Computed values

## parallel bilayer of MoSi₂N₄ sliding from AbBcBbA BcCaCcB to AbBcBbA CaAbAaC stacking, P = 4 GPa along the layer normal, ABC notation starting at the bottom, uppercase for anion sites
r²SCAN+rVV10 results
remark: not checked against measurements
2D stiffness coefficient C11 of a single layer: 579.1 N/m
2D stiffness coefficient C12 of a single layer: 167.3 N/m

## amorphous In-Zn oxide (In:Zn = 1:5), O vacancy with one H 2.1 Å away (charge 0; as H on metal; the missing O was bonded to 4 Zn; the metals nearest to the vacant site are Zn at 1.9 Å, Zn at 2.0 Å, Zn at 2.1 Å, Zn at 2.4 Å and Zn at 2.7 Å)
r²SCAN results
remark: not checked against measurements; a learned potential made the glass; it may ionize in a larger cell; this form is never the stable one in HSE06
overall ESR hyperfine broadening from In, Ga and H nuclei (standard deviation σ): 17.9 mT
square root of the second central moment of the full EPR spectrum due to In, Ga and H hyperfine interactions without the nucleus contributing most: 9.4 mT
normalized participation ratio of the spin density (~150-atom cell): 0.094